Computed values

Formula & Case & Theory & Remark & Transition level above valence band of Si0.75Ge0.25 (+1/0) [eV] \\
\hline
normal Si–Si bond plus one extra F atom near the interface of SiO2 with Si0.75Ge0.25(001) pseudomorphically strained to Si & 1.5 Å from interface 1 on the Si0.75Ge0.25 side & TASK & one site in one model; one charge is only metastable; the passivant doesn't stay bonded at the defect; the defect moves or rebonds away from this site; its depth differs with its charge; the same calculation in HSE06 missed its lab check & -0.34 \\